Computed values

crystal, space group, theory, volume [Å³ per atom]
Y3InO6 (yttrium indium oxide), Ia-3, HSEsol, 14.1
Ag2In2TeSe3, C2, r2SCAN+rVV10, 29.0